r2SCAN predicts that InAlP₂ in the P-4m2 structure with 12.5% Be occupancy of the In sublattice (1.4×10²¹ cm⁻³) (periodically doped ordered alloy, neutral impurities, r2SCAN cell parameters from before doping, excluding SOC) (remark: the same calculation in HSE06 missed its lab check) has an optical effective mass of the valence-band holes of 0.688 m_e and a plasma energy Ep without background dielectric screening of 1.65 eV. r2SCAN ΔSCF on r2SCAN+rVV10 geometries gives an N atom (in C2H6GaN; bonded to 2 C and Ga; accepting an H bond from O) of the adsorbed product of the step O-Ga(NMe2)2* + H → O-Ga(NMe2)* + HNMe2 (earlier: Ga(NMe2)3 monomer binds at O-H and loses NMe2 as HNMe2) on α-cristobalite SiO2(101) with 4.9 single silanols per nm² (coverage 0.61 per nm²) (remark: its lab check passed, but had no case like this; the product may have lower forms) a N 1s binding energy (referenced to the vacuum level of the adsorbate-free surface, calibrated to one measured line) of 404.01 eV.